Computed values

According to RPBE-D3//r2SCAN+rVV10, octafluorocyclobutane adsorbed on amorphous SiO2 with 4.1 OH per nm² (coverage 0.69 per nm², intact) (remark: the same calculation in r2SCAN+rVV10 missed its lab check; one small patch, and a learned potential made the glass; the surface is metastable, as it has a lower form) has an adsorption energy, negative when adsorption is favourable of -0.35 eV.

According to rev-vdW-DF2, N2 adsorbed on Ru(0001) precovered with 11.8 F per nm² (1.02 nm² cell) (remark: this method missed its lab check on clean surfaces) has a surface binding energy of the adsorbate, E_b (negative if bound) of -0.40 eV and a change in adsorption energy relative to the clean surface (positive = weaker binding) of 0.34 eV.

According to r2SCAN+rVV10, atomic O adsorbed on fluorinated monoclinic HfO2(001), with 7.6 bridging F per nm² (coverage 0.95 per nm²) (remark: not checked against measurements; one of several forms of this termination; the surface is metastable, as it has a lower form) has an adsorption energy, negative when adsorption is favourable of -2.00 eV and an adsorption energy E_ads, with ½ E(O2) as the adsorbate reference of 0.83 eV.

At the rev-vdW-DF2 level, HI adsorbed on Al-terminated RuAl(100) (remark: this method missed its lab check) shows a surface binding energy of the adsorbate, E_b (negative if bound) of -0.37 eV.

According to r2SCAN+rVV10//rev-vdW-DF2, CH3C(CH2)CH3 on the Mo/Si-terminated (110) surface of tetragonal MoSi2 (remark: the same calculation in rev-vdW-DF2 missed its lab check) has a surface binding energy of the adsorbate, E_b (negative if bound) of -1.30 eV and a formation energy w.r.t. CH4(g) + H2(g) of 2.40 eV.

At the RPA@PBEsol//r2SCAN+rVV10 level, CF2/hydroxylated m-ZrO2(-111), bridging OH density 4.5 nm⁻² (coverage 0.75 per nm², intact) (remark: not checked against measurements; at best metastable, as a reacted form is lower in r2SCAN+rVV10) shows an adsorption energy, negative when adsorption is favourable of -1.37 eV.

According to optB88-vdW//rev-vdW-DF2, SiBr3I adsorbed on Si-terminated t-WSi2(112) (remark: the same calculation in rev-vdW-DF2 missed its lab check; an adsorbate has partly split) has a surface binding energy of the adsorbate, E_b (negative if bound) of -1.21 eV and a formation energy referenced to gas-phase HBr, SiH4, HI and H2 of -4.20 eV.

At the r2SCAN+rVV10//rev-vdW-DF2 level, CH3Cl on Mo(110) (remark: the same calculation in rev-vdW-DF2 missed its lab check) shows a surface binding energy of the adsorbate, E_b (negative if bound) of -0.81 eV and a formation energy E_f with respect to gaseous CH4, HCl and H2 of 0.13 eV.

At the rev-vdW-DF2 level, HI on clean NiAl(110) (coverage 1.08 per nm², intact) (remark: the same calculation in r2SCAN+rVV10 missed its lab check; at best metastable, as a reacted form is lower in r2SCAN+rVV10) shows an adsorption energy, negative when adsorption is favourable of -0.36 eV.

According to rev-vdW-DF2//r2SCAN+rVV10, GaCl3 on clean Ge(100)-p(2×2) with buckled dimers (coverage 0.78 per nm², intact) (remark: the same calculation in r2SCAN+rVV10 missed its lab check; counts from the monomer, though the vapour can be largely dimers) has an adsorption energy, negative when adsorption is favourable of -1.99 eV.

According to r2SCAN+rVV10, CoCp(CO)2 adsorbed on bare rutile SnO2(110) (coverage 0.78 per nm², intact) (remark: not checked against measurements; depends on the slab's thickness) has an adsorption energy, negative when adsorption is favourable of -1.80 eV.

At the r2SCAN+rVV10 level, GaEt3 adsorbed on a free monolayer of WSe2 (coverage 0.66 per nm², intact) (remark: not checked against measurements) shows an adsorption energy, negative when adsorption is favourable of -0.72 eV.